Task: estimate the hybrid DFT (HSE06) result for rhombohedral InO6ScSnSr in R3 (remark: doubtful).
Answer: orientationally averaged effective hole mass (harmonic average) 3.296 m_e

Q: What does DFT (r2SCAN) give for monoclinic HgTe4Zn3 in Cm?
A: The orientationally averaged effective hole mass (harmonic average) is 0.220 m_e.

Q: What does DFT (LDA) give for HfRhP in F-43m?
A: The orientationally averaged effective hole mass (harmonic average) is 0.331 m_e, the G_Hill is 62.75 GPa, the E_Hill is 169.8 GPa, the elastic tensor component C11 is 249.6 GPa and the elastic tensor component C12 is 163.1 GPa.

Q: What does HLE17 give for CuInSnTe4 in I-4?
A: The orientationally averaged effective hole mass (harmonic average) is 0.425 m_e.

Task: estimate the DFT (r2SCAN) result for rhombohedral FeLiO6SnZr in R3 (remark: not the ground state; doubtful).
Answer: orientationally averaged effective hole mass (harmonic average) 2.484 m_e

Task: estimate the DFT (r2SCAN) result for Ge2AlGa3O8 in P1 (remark: doubtful).
Answer: orientationally averaged effective hole mass (harmonic average) 2.067 m_e

Q: What does DFT (PBEsol) give for SnHgTeSe in Cm?
A: The orientationally averaged effective hole mass (harmonic average) is 0.827 m_e.

Task: estimate the DFT (PBEsol) result for Al2ScGaN4 in R3m.
Answer: orientationally averaged effective hole mass (harmonic average) 0.673 m_e, G_Hill 158.0 GPa, E_Hill 388.4 GPa, elastic tensor component C11 494.7 GPa and elastic tensor component C12 131.3 GPa

Q: What does DFT (r2SCAN) give for rhombohedral CsIrS2 in R3m?
A: The orientationally averaged effective hole mass (harmonic average) is 0.933 m_e.

Q: What does DFT (PBEsol) give for trigonal AlHgISe in P3m1 (remark: doubtful: it relaxed to a cell whose proportions differ from the given one's by over 8%)?
A: The orientationally averaged effective hole mass (harmonic average) is 0.592 m_e, the G_Hill is 9.98 GPa, the E_Hill is 25.21 GPa, the elastic tensor component C11 is 55.47 GPa and the elastic tensor component C12 is 16.02 GPa.

Q: What does DFT (PBEsol) give for RbLi2Bi in Fm-3m?
A: The orientationally averaged effective hole mass (harmonic average) is 0.123 m_e, the G_Hill is 8.54 GPa, the E_Hill is 22.70 GPa, the elastic tensor component C11 is 52.60 GPa and the elastic tensor component C12 is 6.97 GPa.

Task: estimate the DFT (r2SCAN) result for monoclinic SSe2Y2 in C2/m.
Answer: orientationally averaged effective hole mass (harmonic average) 0.506 m_e

Task: estimate the DFT (r2SCAN) result for orthorhombic Br3ClGeNa2 in Immm.
Answer: orientationally averaged effective hole mass (harmonic average) 0.155 m_e

Q: What does DFT (LDA) give for K2TlAsF6 in R3?
A: The orientationally averaged effective hole mass (harmonic average) is 1.183 m_e.

Q: What does DFT (LDA) give for monoclinic HfO6Sr2Zr in Pm (remark: doubtful)?
A: The orientationally averaged effective hole mass (harmonic average) is 3.154 m_e.

Task: estimate the TASK result for cubic perovskite AlO3Y.
Answer: orientationally averaged effective hole mass (harmonic average) 0.775 m_e